{"compound": "amorphous InGaZnO4 (cooled at 3 K/ps)", "system": "O atom (bonded to 1 Ga and 3 Zn; 3.30 Å from the defect) at an O vacancy (charge 0; the missing O was bonded to 2 Ga and 1 Zn; nearest metals Ga at 1.4 Å, Zn at 1.4 Å, Ga at 2.1 Å, Zn at 3.5 Å and Zn at 3.6 Å)", "method": "r²SCAN", "remark": "such values missed their lab check; a learned potential made the glass", "¹⁷O quadrupolar coupling constant C_Q [MHz]": -2.65, "asymmetry parameter of the nuclear quadrupole interaction": 0.53}
{"compound": "non-crystalline In–Ga–Zn oxide with [In]:[Ga]:[Zn] = 2:2:1", "system": "O atom (bonded to 3 In and 1 Zn at 2.04 to 2.37 Å), pristine, quenched model 6", "method": "HSE06 on r²SCAN geometries", "remark": "such values missed their lab check; a learned potential made the glass", "¹⁷O quadrupolar coupling constant C_Q [MHz]": -5.33}
{"compound": "non-crystalline In–Ga–Zn oxide with [In]:[Ga]:[Zn] = 10:1:1", "system": "O atom (bonded to 2 In and 1 Ga; 1.62 Å from the defect) at interstitial H (charge +1; as a hydroxyl; nearest metals Zn at 2.4 Å, In at 2.6 Å, Ga at 2.6 Å, In at 2.7 Å and In at 2.8 Å)", "method": "LAK on r²SCAN geometries", "remark": "such values missed their lab check; a learned potential made the glass", "¹⁷O quadrupolar coupling constant C_Q [MHz]": 3.37}
{"compound": "amorphous In-Zn oxide (In:Zn = 1:3)", "system": "O atom (bonded to 2 In and 1 Zn; 3.19 Å from the defect) at interstitial H (charge +1; as a hydroxyl; nearest metals Zn at 2.4 Å, Zn at 2.5 Å, Zn at 2.6 Å, In at 2.7 Å and Zn at 2.8 Å)", "method": "LAK on r²SCAN geometries", "remark": "such values missed their lab check; a learned potential made the glass; includes a lasting rearrangement of the glass; the sign means little, as η is near 1", "¹⁷O quadrupolar coupling constant C_Q [MHz]": 3.59}
{"compound": "indium gallium oxide (amorphous, 3 In per 1 Ga)", "system": "O atom (bonded to 2 In and 1 Ga; 2.41 Å from the defect) at interstitial H (charge -1; as a hydroxyl; nearest metals In at 2.6 Å, In at 2.7 Å, In at 2.8 Å, In at 2.9 Å and In at 3.1 Å)", "method": "r²SCAN", "remark": "such values missed their lab check; a learned potential made the glass; it may ionize in a larger cell; metals trap two of the electrons, and in HSE06 such forms are almost never as stable as charge +1", "¹⁷O quadrupolar coupling constant C_Q [MHz]": 5.13, "asymmetry parameter of the nuclear quadrupole interaction": 0.53}
{"compound": "non-crystalline In–Ga–Zn oxide with [In]:[Ga]:[Zn] = 1:2:1", "system": "O atom (bonded to 2 In and 1 Ga; 3.70 Å from the defect) at an O vacancy holding two H (charge 0; as two H on metals; the missing O was bonded to 1 Ga and 3 Zn; nearest metals Zn at 1.7 Å, Zn at 1.9 Å, Zn at 1.9 Å, Ga at 2.4 Å and In at 3.5 Å)", "method": "LAK on r²SCAN geometries", "remark": "such values missed their lab check; a learned potential made the glass; includes a lasting rearrangement of the glass", "¹⁷O quadrupolar coupling constant C_Q [MHz]": 5.03}
{"compound": "non-crystalline In–Ga–Zn oxide with [In]:[Ga]:[Zn] = 3:1:2", "system": "O atom (bonded to 3 In and 1 Ga; 2.89 Å from the defect) at an O vacancy holding one H (charge -1; as H on metal; the missing O was bonded to 2 In, 1 Ga and 1 Zn; nearest metals Ga at 1.9 Å, Zn at 1.9 Å, In at 2.1 Å, In at 2.3 Å and In at 3.7 Å)", "method": "HSE06 on r²SCAN geometries", "remark": "such values missed their lab check; a learned potential made the glass; metals trap two of the electrons, and in HSE06 such forms are almost never as stable as charge +1", "¹⁷O quadrupolar coupling constant C_Q [MHz]": 3.95}
{"compound": "non-crystalline In–Ga–Zn oxide with [In]:[Ga]:[Zn] = 2:1:1", "system": "O atom (bonded to 4 In at 2.09 to 2.23 Å), pristine, quenched model 5", "method": "LAK on r²SCAN geometries", "remark": "such values missed their lab check; a learned potential made the glass", "¹⁷O quadrupolar coupling constant C_Q [MHz]": 2.07}